{"compound": "La8Bi5Sb", "space_group": "I-4, tetragonal", "method": "r2SCAN+rVV10", "calculated energy band gap [eV]": 0.00}